Computed values

## bare W(110) slab, reaction Si(OH)(OtBu)3 → Si(OtBu)3* + OH* (Si(OH)(OtBu)3 = tris(tert-butoxy)(hydroxy)silane) at a full inhibitor layer of butanethiol (bound by BuSH → C4H9S* + ½ H2; 6.1 per nm²), 1.48 nm² cell, gas at 10 Pa
transition-state theory on r2SCAN+rVV10 results
remark: not checked against measurements; a surface atom is drawn up, over an unknown barrier; from a constrained structure, not a true saddle; its electronic state is in doubt; the final products' energy is unknown; with estimated vibrations
log10 of the net rate per site in s⁻¹, ignoring competing reactions (150 °C): -117.2
log10 of the net rate per site in s⁻¹, ignoring competing reactions (250 °C): -95.6
log10 of the net rate per site in s⁻¹, ignoring competing reactions (350 °C): -80.9

## amorphous SiO2 surface with an OH density of 4.1 nm⁻², reaction O-H* + Ru(acac)3 → O-Ru(acac)2* + Hacac (Ru(acac)3 = tris(acetylacetonato)ruthenium) at a full inhibitor layer of acetic acid (bound by AcOH + OH* → C2H3O2* + H2O; 3.4 per nm²), less one molecule per cell,, 1.45 nm² cell, gas at 10 Pa
transition-state theory on HSE06-D3(BJ)//r2SCAN+rVV10 results
remark: not checked against measurements; crowded by its periodic images; from a constrained structure, not a true saddle; one patch of a glass that a learned potential made; the slab has a lower form; the top may be a constrained point on the way into the layer; with estimated vibrations
log10 of the net rate per site in s⁻¹, ignoring competing reactions (150 °C): -11.9
log10 of the net rate per site in s⁻¹, ignoring competing reactions (250 °C): -10.6
log10 of the net rate per site in s⁻¹, ignoring competing reactions (350 °C): -9.7

## bare Cu(100) slab, reaction [C4H9S]* + Hf(NMe2)4 → NMe2* + [C4H9S]Hf(NMe2)3* (Hf(NMe2)4 = tetrakis(dimethylamido)hafnium) at a full inhibitor layer of butanethiol (bound by BuSH → C4H9S* + ½ H2; 5.9 per nm²), 1.01 nm² cell, gas at 10 Pa
transition-state theory on rev-vdW-DF2//r2SCAN+rVV10 results
remark: not checked against measurements; a higher saddle may lie on the way; a product has no bond to the surface, and might desorb; a surface atom is drawn up, over an unknown barrier; an inhibitor lifts off the surface, over an unknown barrier; from a constrained structure, not a true saddle; includes a rearrangement of the surface; the product can fall back, so it assumes a further step that takes 1 s; the separated products may be too high; the top may be a constrained point on the way into the layer; with estimated vibrations
log10 of the net rate per site in s⁻¹, ignoring competing reactions (150 °C): -35.6
log10 of the net rate per site in s⁻¹, ignoring competing reactions (250 °C): -32.3
log10 of the net rate per site in s⁻¹, ignoring competing reactions (350 °C): -30.1

## bare amorphous HfO2, reaction [C6H5N]H* + MoO2Cl2 → [C6H5N]MoO2Cl* + HCl at a full inhibitor layer of aniline (bound by aniline → C6H6N* + H*; 1.7 per nm²), less one molecule per cell,, 1.19 nm² cell, gas at 10 Pa
transition-state theory on r2SCAN+rVV10 results
remark: not checked against measurements; one patch of a glass that a learned potential made; the reference layer relaxed to a lower form; with estimated vibrations
log10 of the net rate per site in s⁻¹, ignoring competing reactions (250 °C): 3.3
log10 of the net rate per site in s⁻¹, ignoring competing reactions (400 °C): 4.2
log10 of the net rate per site in s⁻¹, ignoring competing reactions (550 °C): 4.1

## bare TiN(100), reaction Mo(MeCp)(CO)2(NO) → O* + C8H7MoNO2* (Mo(MeCp)(CO)2(NO) = dicarbonyl(methylcyclopentadienyl)(nitrosyl)molybdenum) at a full inhibitor layer of acetylacetone (enol) (bound by Hacac → C5H7O2* + ½ H2; 3.4 per nm²), less one molecule per cell,, 1.78 nm² cell, gas at 10 Pa
transition-state theory on r2SCAN+rVV10 results
remark: not checked against measurements; from a constrained structure, not a true saddle; the rate leaves out the wait in a deeper state, so may be far too fast; the top may be a constrained point on the way into the layer; with estimated vibrations
log10 of the net rate per site in s⁻¹, ignoring competing reactions (150 °C): -1.6
log10 of the net rate per site in s⁻¹, ignoring competing reactions (250 °C): -1.9